Computed values

formula  space group  functional  Nv*K* for holes (p = 10²⁰ cm⁻³, T = 600 K)
Y₂SiCl₂  P3̄m1  Boltzmann transport at a constant relaxation time (r2SCAN's bands fitted to HSE06's, with spin-orbit coupling)  2.3